With r2SCAN, we obtain for ZrMnO3 [R3c, No. 161] a bulk elastic modulus of 176 GPa. Calculations on GaNiMn2 [I4/mmm, No. 139] with r2SCAN yield a bulk elastic modulus of 118 GPa. With r2SCAN, we obtain for Ta2SrH7 [I41md, No. 109] a bulk elastic modulus of 105 GPa. With r2SCAN, we obtain for RhScB [Pbam, No. 55] a bulk elastic modulus of 182 GPa. Calculations on NbLaS3 [Pnma, No. 62] with r2SCAN+rVV10 yield a bulk elastic modulus of 91 GPa. Calculations on Fe2Sr3B4C4AsP [Pcca, No. 54] with r2SCAN yield a bulk elastic modulus of 105 GPa. Calculations on Ru4CoMn3 [P63/mmc, No. 194] with r2SCAN yield a bulk elastic modulus of 192 GPa. With r2SCAN, we obtain for CaTiB2O6 [R-3, No. 148] a bulk elastic modulus of 132 GPa.